{"compound": "α-cristobalite SiO2(101) with 4.9 single silanols per nm²", "system": "Pd atom (in a molecule with no bond to the surface; bonded to 4 O) of intact adsorbed Pd(acac)2, coverage 0.61 per nm²", "method": "HSE06 ΔSCF on r²SCAN+rVV10 geometries", "remark": "not checked against measurements; less sure for a transition metal in a compound", "core-level Pd 3d5/2 binding-energy shift (relative to Pd bonded to 4 O in gaseous Pd(acac)2) [eV]": 0.73}